DFT results

[DFT (r2SCAN)] lithium tin fluoride (LiSnF₃) (R3m): cell volume per atom = 13.4 Å3/atom
[DFT (PBE)] barium mercury antimonide (Ba₂HgSb₂) (Ibam): cell volume per atom = 38.9 Å3/atom